| formula | space group | theory | result |
|---|---|---|---|
| Br6MgNaNp | P-31c | r2SCAN+U | energy above hull 37 meV/atom; density 4.41 g/cm³ |
| Cl2I4K2Zr | C2/m | r2SCAN+rVV10 | electrons per atom (filled shells, K 3p) 6.0; band centre from the valence band top (filled shells, K 3p) -13.14 eV; electrons per atom (filled shells, Zr 4d) 2.5; electrons per atom (filled shells, I 5p) 5.4; band centre from the valence band top (filled shells, I 5p) -1.46 eV; electrons per atom (filled shells, Cl 3p) 5.5 |